Simulation summary

DD-PBE0 on HSE06 geometries run on wurtzite GaN, Li–Sn defect pair (Li(Ga)–Sn(Ga)), charge 0, spin 1/2, about C1 symmetry, nucleus: Ga with 4 N at 1.94 to 1.95 Å, 3.51 Å from the atom with the most spin (remark: the isotropic part lacks core polarization) finished: isotropic hf interaction constant a of ⁶⁹Ga = -11.0 MHz, dipolar hyperfine coupling T(⁶⁹Ga) (A∥ = A_iso + 2T) = 0.47 MHz
PBEsol on HSE06 geometries run on β-Ga2O3, Li–Zr defect pair (Li(Ga)–Zr(Ga)), charge +1, spin 1, on the Ga site with 4 O at a mean 1.84 Å and the Ga site with 6 O at a mean 2.00 Å, about C1 symmetry, nucleus: Ga with 6 O at 1.92 to 2.09 Å, 2.02 Å from the atom with the most spin (remark: the isotropic part lacks core polarization) finished: isotropic hf interaction constant a of ⁶⁹Ga = -34.5 MHz, dipolar hyperfine coupling T(⁶⁹Ga) (A∥ = A_iso + 2T) = -0.25 MHz
DD-PBE0 on HSE06 geometries run on zinc-blende GaP [F-43m], Si on Ga's site next to a vacancy of P, charge -1, spin 1/2, about C1 symmetry, nucleus: Ga with 3 P at 2.40 to 2.55 Å and 1 Ga at 2.69 Å, 3.45 Å from the atom with the most spin (remark: a lower, rearranged state exists; the isotropic part lacks core polarization) finished: isotropic hf interaction constant a of ⁶⁹Ga = 230 MHz, dipolar hyperfine coupling T(⁶⁹Ga) (A∥ = A_iso + 2T) = 6.08 MHz